Simulation summary

## InGaZnO4 (amorphous, low density, 5.53 g/cm³), Zn atom (bonded to 4 O at 1.91 to 2.05 Å), quenched sample no. 7, free of defects
r²SCAN results
remark: such values missed their lab check; a learned potential made the glass
⁶⁷Zn C_Q: 21.9 MHz
quadrupole asymmetry parameter η: 0.28

## a-In–Ga–Zn–O with cation ratio In:Ga:Zn = 1:1:2, Zn atom (bonded to 4 O; to 5 O without the defect; 2.41 Å from the defect) at an O vacancy holding one H (charge +1; as H on metal; the missing O was bonded to 1 In, 1 Ga and 2 Zn; nearest metals Zn at 1.9 Å, Ga at 1.9 Å, In at 2.2 Å, Zn at 2.4 Å and In at 3.4 Å)
r²SCAN results
remark: such values missed their lab check; a learned potential made the glass
⁶⁷Zn C_Q: 30.9 MHz
quadrupole asymmetry parameter η: 0.17

## a-In–Ga–Zn–O with cation ratio In:Ga:Zn = 3:1:2, Zn atom (bonded to 5 O; to 4 O without the defect; 2.54 Å from the defect) at interstitial H (charge +1; as a hydroxyl; nearest metals Zn at 2.3 Å, Zn at 2.3 Å, Zn at 2.5 Å, In at 2.6 Å and In at 2.7 Å)
r²SCAN results
remark: such values missed their lab check; a learned potential made the glass
⁶⁷Zn C_Q: -16.0 MHz
quadrupole asymmetry parameter η: 0.26

## a-In–Ga–Zn–O with cation ratio In:Ga:Zn = 5:1:6, Zn atom (bonded to 4 O at 1.92 to 2.01 Å), quenched sample no. 3, free of defects
HSE06 on r2SCAN geometries results
remark: such values missed their lab check; a learned potential made the glass
⁶⁷Zn C_Q: 17.1 MHz

## a-In–Ga–Zn–O with cation ratio In:Ga:Zn = 5:1:3, Zn atom (bonded to 4 O at 1.89 to 2.00 Å), quenched sample no. 2, free of defects
HSE06 on r2SCAN geometries results
remark: such values missed their lab check; a learned potential made the glass
⁶⁷Zn C_Q: 21.4 MHz

## amorphous Ga-Zn oxide (Ga:Zn = 2:1), Zn atom (bonded to 4 O; 2.83 Å from the defect) at interstitial H (charge +1; as a hydroxyl; nearest metals Zn at 2.3 Å, Ga at 2.4 Å, Zn at 2.6 Å, Zn at 2.8 Å and Ga at 3.1 Å)
HSE06 on r2SCAN geometries results
remark: such values missed their lab check; a learned potential made the glass
⁶⁷Zn C_Q: -15.6 MHz

## a-In–Ga–Zn–O with cation ratio In:Ga:Zn = 1:4:1, Zn atom (bonded to 4 O; 2.73 Å from the defect) at an O vacancy holding one H (charge +1; as H on metal; the missing O was bonded to 3 Ga; nearest metals Ga at 1.8 Å, Ga at 2.3 Å, Ga at 2.8 Å, Ga at 3.0 Å and Ga at 3.1 Å)
HSE06 on r2SCAN geometries results
remark: such values missed their lab check; a learned potential made the glass
⁶⁷Zn C_Q: 17.5 MHz

## amorphous In-Ga-Zn oxide (In:Ga:Zn = 3:1:1), Zn atom (bonded to 4 O at 1.88 to 2.07 Å), defect-free, quenched sample 2
r2SCAN with semicore states results
remark: such values missed their lab check; a learned potential made the glass
⁶⁷Zn C_Q: 23.1 MHz

## a-InZnO (In:Zn = 1:3), Zn atom (bonded to 4 O; 3.07 Å from the defect) at interstitial H (charge -1; as H on metal; nearest metals Zn at 1.7 Å, Zn at 1.7 Å, Zn at 2.9 Å, In at 2.9 Å and Zn at 3.1 Å)
r²SCAN results
remark: such values missed their lab check; a learned potential made the glass; usually not the lowest form at this charge
⁶⁷Zn C_Q: 19.9 MHz
quadrupole asymmetry parameter η: 0.48

## a-GaZnO (Ga:Zn = 1:1), Zn atom (bonded to 4 O; 3.72 Å from the defect) at an O vacancy holding two H (charge 0; as two H on metals; the missing O was bonded to 2 Ga and 2 Zn; nearest metals Ga at 1.9 Å, Zn at 2.3 Å, Zn at 2.7 Å, Zn at 3.0 Å and Ga at 3.0 Å)
r²SCAN results
remark: such values missed their lab check; a learned potential made the glass
⁶⁷Zn C_Q: -13.2 MHz
quadrupole asymmetry parameter η: 0.56

## amorphous In-Ga-Zn oxide (In:Ga:Zn = 1:1:4), Zn atom (bonded to 4 O and 1 H; to 4 O without the defect; 1.89 Å from the defect) at an O vacancy holding two H (charge +2; as one H on metal and a hydroxyl; the missing O was bonded to 2 Ga and 1 Zn; nearest metals Ga at 1.8 Å, Zn at 1.9 Å, Ga at 2.0 Å, Ga at 3.2 Å and Ga at 3.4 Å)
r²SCAN results
remark: such values missed their lab check; a learned potential made the glass
⁶⁷Zn C_Q: -16.9 MHz
quadrupole asymmetry parameter η: 0.16

## amorphous In-Ga-Zn oxide (In:Ga:Zn = 1:3:6), Zn atom (bonded to 4 O at 1.90 to 2.07 Å), defect-free, quenched sample 4
HSE06 on r2SCAN geometries results
remark: such values missed their lab check; a learned potential made the glass; the sign means little, as η is near 1
⁶⁷Zn C_Q: 21.6 MHz